Task: estimate the harmonic transition-state theory on r2SCAN+rVV10//rev-vdW-DF2 result for SiH3Cl* → SiH2Cl* + H* on O-precovered, Si-terminated tetragonal WSi2(112) (12.9 O/nm²) (in-plane cell area 1.24 nm²) (remark: the same calculation in rev-vdW-DF2 missed its lab check on clean surfaces' barriers; the surface itself rearranges; may include a further rebuilding of the surface).
Answer: log10 of the backward rate constant in s⁻¹ (300 °C, per site at unit coverages) -0.1 and log10 of the reaction probability per collision from the gas (300 °C, if the layer doesn't block it) -9.6

Task: estimate the harmonic transition-state theory on optB88-vdW//rev-vdW-DF2 result for the surface reaction HCO* → CO* + H* over θ-CuAl2(101) (Al/Cu termination) (remark: the same calculation in rev-vdW-DF2 missed its lab check on barriers).
Answer: log10 of the backward rate constant in s⁻¹ (300 °C, per site at unit coverages) 7.1

Task: estimate the harmonic transition-state theory on rev-vdW-DF2 result for the reaction SiH4* + F* → SiH3* + HF* on Ru(0001) precovered with 11.8 F per nm² (1.02 nm² cell) (remark: this method missed its lab check on clean surfaces' barriers; an adsorbed state may be short-lived; the barrier may be too high, as the path starts above the reactants' lowest state; only an estimate, as no saddle converged).
Answer: log10 of the backward rate constant in s⁻¹ (300 °C, per site at unit coverages) -9.3

Q: What does harmonic transition-state theory on optB88-vdW//rev-vdW-DF2 give for the reaction Ti(NH3)CpCl3* → TiCpCl3* + NH3* on N/Ti-terminated TiN(100) (remark: the same calculation in rev-vdW-DF2 missed its lab check on barriers; an adsorbed state has a lower form, perhaps behind a barrier)?
A: The log10 of the backward rate constant in s⁻¹ (300 °C, per site at unit coverages) is 9.5.

Task: estimate the harmonic transition-state theory on RPBE//rev-vdW-DF2 result for the reaction SiH2I2* → SiH2I* + I* on Si-terminated PtSi(011) (axes b < a < c) precovered with 3.8 CH3 per nm² (in-plane cell area 1.58 nm²).
Answer: log10 of the backward rate constant in s⁻¹ (300 °C, per site at unit coverages) -3.6 and log10 of the reaction probability per collision from the gas (300 °C, if the layer doesn't block it) -10.5

Q: What does harmonic transition-state theory on optB88-vdW//rev-vdW-DF2 give for Ir(cycloocta-1,5-diene)(C5H5)_ads + O_ads → Ir(cyclo[CCH2CH2CHCHCH2CH2CH])(C5H5)_ads + OH_ads on the (100) facet of iridium (cod: 1,5-cyclooctadiene) (remark: the same calculation in rev-vdW-DF2 missed its lab check on barriers; an adsorbate's ring lies on the surface, and has nearly left its metal; a lower path, on which other bonds change too, may exist; a much lower path may exist)?
A: The log10 of the backward rate constant in s⁻¹ (300 °C, per site at unit coverages) is -27.6.

Q: What does harmonic transition-state theory on rev-vdW-DF2 give for the Langmuir–Hinshelwood step acac(a) + CH3CH2OH(a) → Hacac(a) + CH3CH2O(a) over Cu(111) (Hacac: acetylacetone (enol), acac: acetylacetonate) (remark: this method missed its lab check on barriers)?
A: The log10 of the backward rate constant in s⁻¹ (300 °C, per site at unit coverages) is 10.3.

Q: What does harmonic transition-state theory on r2SCAN+rVV10//rev-vdW-DF2 give for the reaction SiH3Cl* → SiH2Cl* + H* on Si-terminated NbSi2(10-12) precovered with 7.8 CH3O per nm² (1.53 nm² cell) (remark: the same calculation in rev-vdW-DF2 missed its lab check on clean surfaces' barriers; the surface itself rearranges; the layer rearranges into a higher form than its reference, and a lower one may exist; the barrier may be far too high, as the top wasn't joined to the reactant; no saddle, as the path falls straight to the products)?
A: The log10 of the backward rate constant in s⁻¹ (300 °C, per site at unit coverages) is 4.7 and the log10 of the reaction probability per collision from the gas (300 °C, if the layer doesn't block it) is -10.1.

Q: What does harmonic transition-state theory on optB88-vdW//rev-vdW-DF2 give for the surface step Al(C2H5)3* + RuCl4* → Al(C2H5)3Cl* + RuCl3* on the Al/Ru-terminated (110) face of RuAl (remark: the same calculation in rev-vdW-DF2 missed its lab check on barriers; a bond is so stretched that an adsorbate may be little more than its pieces; close to its periodic image, so may depend on the cell's size; the path's real top is probably higher; only an estimate, as no saddle converged; further bonds break past the saddle)?
A: The log10 of the backward rate constant in s⁻¹ (300 °C, per site at unit coverages) is 5.7.

Task: estimate the harmonic transition-state theory on r2SCAN+rVV10//rev-vdW-DF2 result for the reaction MoCl4* + SiI3* → MoCl3* + SiClI3* on the Si-terminated Mo5Si3(110) surface (remark: the same calculation in rev-vdW-DF2 missed its lab check on barriers; close to its periodic image, so may depend on the cell's size; the barrier may be far too high, as the path may not begin at the reactant's lowest pose; the path may not begin at the reactant's pose; only an estimate, as no saddle converged; further bonds break past the saddle).
Answer: log10 of the backward rate constant in s⁻¹ (300 °C, per site at unit coverages) -16.7

Task: estimate the harmonic transition-state theory on optB88-vdW//rev-vdW-DF2 result for the reaction NO* → N* + O* on Sc/Si-terminated ScSi(010) (axes c < a < b) (remark: the same calculation in rev-vdW-DF2 missed its lab check on barriers).
Answer: log10 of the backward rate constant in s⁻¹ (300 °C, per site at unit coverages) -8.5

Q: What does harmonic transition-state theory on RPBE//rev-vdW-DF2 give for the reaction of adsorbed Zn(C2H5)2 with adsorbed WO2Cl2 to form adsorbed Zn(C2H5)2Cl and WO2Cl on W(110) (remark: a bond is so stretched that an adsorbate may be little more than its pieces; the path's real top is probably higher; only an estimate, as no saddle converged)?
A: The log10 of the backward rate constant in s⁻¹ (300 °C, per site at unit coverages) is -2.5.

Task: estimate the harmonic transition-state theory on optB88-vdW//rev-vdW-DF2 result for Al(CH3)3(ads) → Al(CH3)2(ads) + CH3(ads) on the Al-terminated (110) surface of Al3Ti at a CH3CH(CH3)O precoverage of 3.6 nm⁻² (in-plane cell area 1.4 nm²) (remark: the same calculation in rev-vdW-DF2 missed its lab check on clean surfaces' barriers; the layer rearranges into a higher form than its reference, and a lower one may exist; an adsorbed state may be short-lived; the saddle has no imaginary mode on a rigid slab).
Answer: log10 of the backward rate constant in s⁻¹ (300 °C, per site at unit coverages) 2.8

Task: estimate the harmonic transition-state theory on RPBE//rev-vdW-DF2 result for the reaction Rh(MeCp)(chd)* + O* → Rh(cyclo[C(CH2)CHCHCHCH])(chd)* + OH* on Rh(100) (chd: 1,3-cyclohexadiene) (remark: an adsorbate's ring lies on the surface, and has nearly left its metal).
Answer: log10 of the backward rate constant in s⁻¹ (300 °C, per site at unit coverages) -10.3

Task: estimate the harmonic transition-state theory on r2SCAN+rVV10//rev-vdW-DF2 result for the decomposition of Si3H8* to SiH3SiH2* + SiH3* on Cp-covered Co/Si-terminated CoSi(100) at 1.9 Cp/nm² (in-plane cell area 1.56 nm²) (remark: the same calculation in rev-vdW-DF2 missed its lab check on clean surfaces' barriers; the slab's lower magnetic state isn't used).
Answer: log10 of the backward rate constant in s⁻¹ (300 °C, per site at unit coverages) 1.1 and log10 of the reaction probability per collision from the gas (300 °C, if the layer doesn't block it) 0.0

Q: What does harmonic transition-state theory on RPBE//rev-vdW-DF2 give for the SiH2I2* → SiHI2* + H* reaction on tmm-precovered (2.1 tmm/nm²) RuSi(110) of CsCl type with Ru/Si termination (0.97 nm² cell, tmm: trimethylenemethane) (remark: the surface itself rearranges; the layer rearranges into a higher form than its reference, and a lower one may exist; the barrier may be too low, as DFT didn't follow the whole path)?
A: The log10 of the backward rate constant in s⁻¹ (300 °C, per site at unit coverages) is 2.1 and the log10 of the reaction probability per collision from the gas (300 °C, if the layer doesn't block it) is -7.1.